Calculated properties

Crystal; Symmetry; Method; Result
AgCO3; C2/m; optB86b-vdW; magnetic moment 0.00 μB per atom
FeCoNi2Al4; P4/mmm; r2SCAN; volume 11.9 Å³ per atom
HfCdAg2Te4; P-42m; r²SCAN+rVV10; magnetic moment 0.00 μB per atom
PbRaF4; P4/nmm; r²SCAN+rVV10; exfoliation energy 21.0 meV/Å²